Sc₂AsSe (No. 194) by DFT (r2SCAN) -> electronic density of states near the Fermi level (within about 0.4 eV) 0.423 states/eV per atom
Y₂SnN (No. 166), neutral Sn vacancy, 28-atom supercell by hybrid DFT (HSE06) -> electronic density of states near the Fermi level (within about 0.4 eV) 0.321 states/eV per atom